{"compound": "OH-terminated α-cristobalite SiO2(101) with 4.9 single Si-OH groups per nm²", "system": "band of the O-H stretch of hydrogen-bonded OH bonded to Hf and Si (one mode per cell) at the reacting site before the step O-HfCl3* + MeOH → O-HfCl2(OMe)* + HCl (earlier: HfCl4 binds at O-H and loses Cl as HCl), computational cell 1.6 nm² in area", "method": "r²SCAN+rVV10", "remark": "such values missed their lab check in r2SCAN+rVV10", "harmonic vibrational wavenumber ν̃ [cm^-1]": 3537, "ν̃_harm with H replaced by ²H [cm^-1]": 2576}
{"compound": "amorphous InGaZnO4 with 6.9 OH per nm²", "system": "band of the bend of OH bonded to Ga and In (the higher in wavenumber of 2 such; one mode per cell) at the reacting site after the step O-H* + O-Si(SiCl3)Cl2* → (O)2Si(SiCl3)Cl* + HCl (earlier: Si2Cl6 binds at O-H and loses Cl as HCl; SiCl3 = trichlorosilyl), 1.2 nm² cell", "method": "r²SCAN+rVV10", "remark": "such values missed their lab check in r2SCAN+rVV10; one small patch, and a learned potential made the glass; the product may have lower forms", "harmonic vibrational wavenumber ν̃ [cm^-1]": 974, "ν̃_harm with H replaced by ²H [cm^-1]": 731}
{"compound": "wurtzite GaN", "space_group": "P63mc", "system": "B on Ga's site next to interstitial Li, charge +1, Cs symmetry, local vibrational mode: the 7th highest of 9, in a phonon gap", "method": "r2SCAN", "remark": "its lab check passed, but had no case like this", "ω_harm [cm^-1]": 426, "harmonic frequency with ⁶Li replacing ⁷Li at the defect's Li site [cm^-1]": 427, "harmonic vibrational frequency with the defect's ¹¹B replaced by ¹⁰B [cm^-1]": 432}
{"compound": "a-Al2O3 surface at a coverage of 7.2 OH/nm²", "system": "band of the Al-O stretch of OH bonded to Al (one mode per cell) at the reacting site after the step O-H* + HfCl4 → O-HfCl3* + HCl, computational cell 1.1 nm² in area", "method": "PBEsol", "remark": "such values missed their lab check in r2SCAN+rVV10; one small patch, and a learned potential made the glass; other bonds also changed, which the equation doesn't show; the product may have lower forms", "harmonic vibrational wavenumber ν̃ [cm^-1]": 870}
{"compound": "h-BN", "space_group": "#194", "system": "carbon-carbon pair (C_{N}–C_{B}), at the measured lattice, charge 0, C2v symmetry, local vibrational mode: the only one, shared by the defect's C and C", "method": "PBEsol", "remark": "may lie within the host's longitudinal optical band", "ω_harm [cm^-1]": 1577}
{"compound": "NH2/NH-terminated β-Si3N4(0001) (6.0 NH2 nm⁻², 6.0 NH nm⁻²)", "system": "band of the rock of CH2 bonded to two C (the higher in wavenumber of 2 such; one mode per cell) at the reacting site after the step Ru(chd)(CO)3 → Ru(chd)(CO)2* + CO (chd = 1,3-cyclohexadiene), computational cell 1.5 nm² in area", "method": "rev-vdW-DF2", "remark": "such values missed their lab check in r2SCAN+rVV10; the product may have lower forms", "harmonic vibrational wavenumber ν̃ [cm^-1]": 1013}
{"compound": "otherwise H-passivated (110) surface of Si", "system": "band of the Si-Cl stretch of Cl bonded to Si (mixed with the motion of the slab's own bonds; one mode per cell) at the reacting site after the step SiCl4(g) → SiCl3* + Cl* (at two bonded surface atoms (bare Si and bare Si)), computational cell 1.3 nm² in area", "method": "rev-vdW-DF2", "remark": "the product may have lower forms", "harmonic vibrational wavenumber ν̃ [cm^-1]": 491}
{"compound": "hydroxyl-terminated monoclinic HfO2(-111) with 2.3 terminal and 2.3 bridged OH per nm²", "system": "band of the bend of OH bonded to two Hf (mixed with the Hf-O stretch of OH bonded to two Hf; the 4th highest in wavenumber of 4 such; one mode per cell) at the reacting site after the step O-H* + O-Hf(OH)3* → (O)2Hf(OH)2* + H2O (earlier: HfCl4 binds at O-H and loses Cl as HCl, then H2O replaces the grafted group's Cl with OH, releasing HCl (three times)), computational cell 1.3 nm² in area", "method": "r²SCAN+rVV10", "remark": "such values missed their lab check in r2SCAN+rVV10; the product may have lower forms; less sure, as it couples to atoms that were held", "harmonic vibrational wavenumber ν̃ [cm^-1]": 609}
{"compound": "bare Ru(0001)", "system": "band of the symmetric W-F stretch of F bonded to Ru and W (one mode per cell) at the reacting site after the step WF6 → WF5* + F*, 1.0 nm² cell", "method": "r²SCAN+rVV10", "remark": "such values missed their lab check in r2SCAN+rVV10; the product may have lower forms", "harmonic vibrational wavenumber ν̃ [cm^-1]": 530}
{"compound": "4H-SiC", "system": "phosphorus-magnesium pair (P_{C}–Mg_{Si}), 4H polytype, charge -1, C3v symmetry, local vibrational mode: the 3rd highest of 5, mostly of atoms other than the defect's Mg, 2-fold degenerate, in a phonon gap", "method": "RPBE at r²SCAN's lattice", "remark": "its lab check passed, but had no case like this", "ω_harm [cm^-1]": 711}
{"compound": "cubic CaF2", "system": "oxygen-oxygen pair (O_{F}–O_{F}), charge +1, D2h symmetry, local vibrational mode: the highest of 2, mainly a stretch of O-O", "method": "RPBE at r²SCAN's lattice", "ω_harm [cm^-1]": 1141}
{"compound": "cubic ZnSe", "system": "lithium-indium pair (Li_{Zn}–In_{Zn}), charge 0, Cs symmetry, local vibrational mode: the 3rd highest of 3, mainly a stretch of Se-Li", "method": "r2SCAN", "ω_harm [cm^-1]": 367, "harmonic frequency calculated in the 64-atom host supercell with one k-point [cm^-1]": 368, "harmonic frequency with ⁶Li replacing ⁷Li at the defect's Li site [cm^-1]": 395}
{"compound": "GaAs(110), with one OH on each top Ga and one H on each top As", "system": "band of the bend of OH bonded to Ga (the lower in wavenumber of 2 such; 2 modes per cell) at the reacting site after the step O-H* + MoO2Cl2 → O-MoO2Cl* + HCl, 1.4 nm² cell", "method": "PBEsol", "remark": "the product may have lower forms", "intensity-weighted harmonic frequency ΣI_iω_i/ΣI_i [cm^-1]": 840}
{"compound": "clean Ir(111)", "system": "band of the rock of CH2 bonded to C and Zn (mixed with the rock of CH3 bonded to C; one mode per cell) at the reacting site after the step ZnEt2 → ZnEt* + Et*, computational cell 1.0 nm² in area", "method": "rev-vdW-DF2", "remark": "such values missed their lab check in r2SCAN+rVV10; the product may have lower forms", "harmonic vibrational wavenumber ν̃ [cm^-1]": 610}
{"compound": "zincblende AlAs", "system": "vacancy-oxygen pair (V_{Al}–O_{As}), charge -2, C3v symmetry, local vibrational mode: the highest of 4, 2-fold degenerate", "method": "PBEsol at r²SCAN's lattice", "harmonic frequency calculated in the 64-atom host supercell with one k-point [cm^-1]": 460}
{"compound": "clean Mo(110)", "system": "band of the symmetric Mo-F stretch of F bonded to three Mo (one mode per cell) at the reacting site before the step F* + BF2* → BF3 (earlier: BF3 dissociates at its bond to F), computational cell 1.1 nm² in area", "method": "rev-vdW-DF2", "remark": "such values missed their lab check in r2SCAN+rVV10", "harmonic vibrational wavenumber ν̃ [cm^-1]": 397}
{"compound": "bixbyite In2O3", "system": "oxygen-zirconium pair (O_{i}–Zr_{In}), charge -1, C1 symmetry, local vibrational mode: the 3rd highest of 5, mostly of atoms other than the defect's O", "method": "PBEsol at r²SCAN's lattice", "remark": "its lab check passed, but had no case like this; may lie within the host's longitudinal optical band", "harmonic frequency calculated in the 80-atom host supercell with one k-point [cm^-1]": 660}
{"compound": "zincblende InP", "system": "hydrogen-boron pair (H_{i}–B_{In}), charge +1, C3v symmetry, local vibrational mode: the 3rd highest of 10, a bend or wag of H across its bond to P, 2-fold degenerate", "method": "HSE06 at r²SCAN's lattice", "harmonic frequency calculated in the 64-atom host supercell with one k-point [cm^-1]": 585}
{"compound": "H-passivated Si0.5Ge0.5(100)-2×1 surface with one H atom per dimer atom", "system": "band of the Ge-H stretch of GeH bonded to three Si (one mode per cell) at the reacting site after the step Si-H* + Hf(NEtMe)4 → Si-Hf(NEtMe)3* + HNEtMe, computational cell 1.2 nm² in area", "method": "r²SCAN+rVV10", "remark": "one random arrangement of the alloy; the product may have lower forms", "harmonic vibrational wavenumber ν̃ [cm^-1]": 2042, "fundamental frequency in the Morse oscillator model [cm^-1]": 1962, "ν̃_harm with H replaced by ²H [cm^-1]": 1454}
{"compound": "ordered Hf0.5Zr0.5O2", "space_group": "#7", "system": "tantalum-nitrogen pair (Ta_{Hf}–N_{O}), polar orthorhombic phase, Hf and Zr in alternate (001) planes, charge +2, at a 3-fold site of O, C1 symmetry, local vibrational mode: the only one", "method": "HSE06 at r²SCAN's lattice", "remark": "its lab check passed, but had no case like this; may lie within the host's longitudinal optical band", "ω_harm [cm^-1]": 869}
{"compound": "clean (2 × 1) Ge(001) surface", "system": "band of the rock of SiH2 bonded to C and Ge (mixed with the rock of CH3 bonded to Si; one mode per cell) at the reacting site after the step SiH3CH3(g) → SiH2CH3* + H* (at the two atoms of one dimer (bare Ge and bare Ge)), computational cell 2.6 nm² in area", "method": "rev-vdW-DF2", "remark": "the product may have lower forms", "harmonic vibrational wavenumber ν̃ [cm^-1]": 422}
{"compound": "wurtzite AlN", "space_group": "P63mc", "system": "B on Al's site next to Si on Al's site, charge -1, C1 symmetry, local vibrational mode: the 2nd highest of 4, mainly a stretch of N-B, in a phonon gap", "method": "PBEsol at r²SCAN's lattice", "remark": "its lab check passed, but had no case like this", "ω_harm [cm^-1]": 609}